DFT results

Calculations on the (001) surface of SrPdSi (P213) (6.5 Å film) with DFT-LDA yield a near-Fermi-level density of states (DOS, window half-width ≈ 0.2 eV) of 0.543 states/eV per atom. With PET-OMAD-S (machine-learned potential), we obtain for Ta4GaAlC2 (P-6m2, #187) a Hill shear modulus of 112.9 GPa, an E_Hill of 282.2 GPa, a C11 of 318.4 GPa, a C12 of 98.78 GPa, a C13 of 137.5 GPa and a C33 of 311.2 GPa. Calculations on a (1 0 0)-oriented surface of KLi2SbSe4 (I-42m, #121) (10.5 Å thick film) with PET-OMAD-S (machine-learned potential) yield a surface energy of 0.25 J m-2. Calculations on a film with its surfaces parallel to the (11-20) planes of KCuCl2 (ca. 10 Å thick, in the ordered crystal's own setting, outermost K sites occupied by Cs) with HISS yield a computed band gap Eg of 5.33 eV.